First-principles data

Calculations on the H_i–La_Ca pair in fluorite calcium fluoride (q = 0) with r2SCAN meta-GGA (remark: such values missed their lab check, which had only other elements) yield an initial-state F 1s binding-energy shift from the perfect crystal (mean over 4 atoms 2.1 Å from the defect's centre) of 0.44 eV, an initial-state Ca 2p binding-energy shift from the perfect crystal (mean over 2 atoms 3.0 Å from the defect's centre) of 0.13 eV, an initial-state F 1s binding-energy shift from the perfect crystal (mean over 4 atoms 3.3 Å from the defect's centre) of 0.37 eV, an initial-state F 1s binding-energy shift from the perfect crystal (mean over 3 atoms 3.4 Å from the defect's centre) of -0.04 eV and an initial-state F 1s binding-energy shift from the perfect crystal (one atom 3.5 Å from the defect's centre) of -0.06 eV.